[r2SCAN ΔSCF] antiferrodistortive SrTiO3, Ta_Ti, charge +1, atom: Sr with 12 O at 2.65 to 2.89 Å, 3.4 Å from the defect (remark: such values missed their lab check, which had only other elements): Sr 3d XPS chemical shift relative to the defect-free host = 0.05 eV, initial-state term of ΔE_B(Sr 3d) (defective minus perfect crystal) = 0.04 eV, screening contribution to the Sr 3d binding-energy shift with respect to the pristine crystal = 0.01 eV